DFT results

Formula & Symmetry & System & Method & Remark & Result & experimental value \\
\hline
MgScGe$_2$ & #123 & - & PBEsol & - & C33 150.1 GPa; C44 27.45 GPa; isotropically averaged Drude plasma energy 6.865 eV; Drude plasma frequency for light polarized in the basal plane 7.353 eV; ω$_p$ ∥ c 5.768 eV; direction-averaged ρλ 8.984 10⁻¹⁶ Ω m² & - \\
Ge3Si2C & P3m1 & - & HSE06 & - & density of electronic states g(E) within roughly 0.2 eV on either side of the Fermi level 0.044 states/eV per atom & - \\
La$_2$Ru$_4$ZnSi$_3$ & #115 & - & HSE06 & - & calculated energy band gap 0.00 eV & - \\
SmTlSe$_2$ & #166 & - & r2SCAN & - & magnetic moment per atom 1.27 μB per atom & - \\
Fe6Al3V2Si & Cmmm & - & MACE-MPA-0 (machine-learned potential) & - & volume per atom 11.4 A^3/atom & - \\
KTlAg$_4$Nb$_2$S$_8$ & #6 & - & r2SCAN & doubtful: it relaxed to a cell whose proportions differ from the given one's by over 8% & electron band mass 1.05 m0 & - \\
CaLa$_2$Zn & #123 & +0.8% (100) biaxial strain & r²SCAN+SOC & - & density of electronic states g(E) within roughly 0.2 eV on either side of the Fermi level 1.082 states/eV per atom; average electron speed at the Fermi level 2.544 10⁵ m/s; strain energy 0.558 meV atom⁻¹; mean in-plane stress σ$_∥$ (positive = tensile) 0.319 GPa & - \\
Mg$_3$HfZr$_2$Ir$_3$Al$_3$ & #44 & - & r²SCAN+D3(BJ)-ATM & - & MgZrIrAl–MgHfIrAl mixing energy (F-43m endmembers as reference) -0.109 meV atom⁻¹ & - \\
half-Heusler TaFeSb & #216 & +0.8% (111) biaxial strain & r2SCAN & without LO-TO splitting & highest phonon wavenumber at q = 0 (without LO–TO splitting) 275 cm-1 & - \\
Pd$_3$S$_2$ & #155 & - & PBEsol & - & volume per atom 16.6 A^3/atom & - \\
Y$_2$ZnNiB$_2$N$_2$ & #115 & - & PBEsol & - & density of electronic states g(E) within roughly 0.2 eV on either side of the Fermi level 0.340 states/eV per atom; G$_{VRH}$ 105.3 GPa; E$_{VRH}$ 263.5 GPa; C11 273.1 GPa; C12 145.0 GPa; C13 92.47 GPa & - \\
InB2N2P & P3m1 & - & rVV10 & - & volume per atom 12.8 A^3/atom & - \\
RbBaSbCl$_6$ & #149 & - & PBEsol & - & volume per atom 36.6 A^3/atom & - \\
AuYTe2 & R3m & on the lattice of AgYTe2 & HSE06+D3(BJ) & - & density of electronic states g(E) within roughly 0.2 eV on either side of the Fermi level 0.018 states/eV per atom & - \\
CuAl & #123 & - & r2SCAN & without LO-TO splitting & highest phonon wavenumber at q = 0 (without LO–TO splitting) 269 cm-1 & - \\
AlGa3SiO8 & Cm & - & PBEsol & - & ε$_∞$ (isotropic average) 3.606; isotropically averaged refractive index n(λ → ∞) 1.899 & - \\
SnPbGeSi & #24 & - & PET-OMAD-S (machine-learned potential) & - & B$_0$ 49 GPa & - \\
Zn$_2$SnSiO$_6$ & #146 & +3.6% (11-20) biaxial strain & r2SCAN & - & ε$_s$ 21.8 & - \\
Pd$_2$Ga$_3$ & #164 & - & rVV10 & - & density of electronic states g(E) within roughly 0.2 eV on either side of the Fermi level 0.248 states/eV per atom & - \\
LaNi3Zn2 & P6/mmm & - & r2SCAN & - & c-axis resistivity–mean free path product 8.396 10⁻¹⁶ Ω m² & - \\
HfTi2S6 & P-31m & -1.5% biaxial strain in the (0001) plane & LDA & - & volume per atom 18.0 A^3/atom & - \\
Ti$_3$Ir$_2$NiAl$_3$ & #189 & +4.5% (0001) biaxial strain & HSE06 & - & wavenumber of the lowest-lying optical phonon at the Brillouin zone centre (negative if imaginary) 90.50 cm-1 & - \\
rutile tin dioxide & - & - & HSE06 & - & calculated minimum direct energy gap 2.927 eV & band gap 3.6 eV (tetragonal) \\
ScLiZnAl & F-43m & - & rSCAN & - & density of electronic states g(E) within roughly 0.2 eV on either side of the Fermi level 0.353 states/eV per atom; average electron speed at the Fermi level 6.191 10⁵ m/s & - \\